MACE-MPA-0 (machine-learned potential) gives PbSnHf2O6 (No. 123) (remark: without LO-TO splitting) an ω_max(Γ) of 747 cm-1.
SevenNet-0 (machine-learned potential) gives Ti4Ru2CN (No. 164) a volume per atom of 12.9 Å^3/atom.
DFT-PBE predicts that InAl5 (No. 10) (uniaxially strained by -1.2% along [001]) (remark: doubtful) has a density of states within about 0.2 eV of the Fermi energy of 0.370 states/eV per atom and an elastic strain energy of 0.940 meV atom⁻¹.
DFT-PBE gives Tb3FeGaS7 (No. 173) a formation enthalpy of -1.76 eV atom⁻¹.
rev-vdW-DF2 predicts that Al3B5N8 (Pmm2) (at 2 GPa) has a volume per atom of 9.8 Å^3/atom.
DFT-PBEsol gives Na6SnWO8 (No. 3) a calculated smallest valence-to-conduction band gap at the same k-point of 2.648 eV.
DFT (LDA) predicts that Zr2VRu3Si3 (No. 38) ([100], [010] shear strain component = +5.4%) has a magnetization M of 0.00 μB per atom.
BLYP predicts that Cd3HgTe4 (No. 215) (-1% (001) biaxial strain) has an elastic strain energy of 0.722 meV atom⁻¹ and a ⟨σ∥⟩ (tension positive) of -0.316 GPa.
DFT-PBEsol gives GeSiN2O (Cc) (+3% biaxial strain in the (010) plane) a calculated smallest valence-to-conduction band gap at the same k-point of 3.267 eV.
SevenNet-0 (machine-learned potential) gives In2PSb (No. 115) a min. optical phonon freq. at Γ (imag. as negative) of 53.55 cm-1.
DFT-PBEsol predicts that TiO2 (No. 62) (+1.5% (010) biaxial strain) has a calculated VBM–CBM gap of 3.05 eV. Experiment gives unstrained TiO2 (phase not stated) a band gap of 3.0 eV (298 K).
DFT-PBEsol predicts that ZnSiO3 (Imm2) (started as Cm) has a formation enthalpy of -2.14 eV atom⁻¹. Experiment gives ZnSiO3 (phase not stated) a formation enthalpy of -1260 kJ/mol (298 K).
DFT (r2SCAN) predicts that GaAl3N4 (No. 6) (-1% (010) biaxial strain) (remark: without LO-TO splitting) has an ω_max(Γ) of 760 cm-1.
SCAN gives BiTaSe4 (Cm) a volume per atom of 27.4 Å^3/atom.
PET-OMat-S (machine-learned potential) gives Nb3As (No. 223) ([001], [110] shear strain component = +1.12%) an elastic strain energy of 0.344 meV atom⁻¹ and a shear component of the stress tensor of 0.564 GPa.
hybrid DFT (HSE06) predicts that BaCaMg4Bi4 (P2/m) has a calculated VBM–CBM gap of 0.97 eV.